First-principles data

1. Nb2N3 in Pnma: DFT-r2SCAN width of the hyperbolic range of photon energy 0.00 eV, chroma C* 1, lightness L* 69, redness a* 0.00, yellowness b* -1, least plasma energy over polarisations 1.66 eV